Calculations on orthorhombic BaO$_{6}$PbZr$_{2}$ (Pmm2, #25) (+2.25% shear strain between [001] and [100]) with PBE (remark: doubtful) yield a hole mass (harmonic mean over directions) of 1.757 m_e.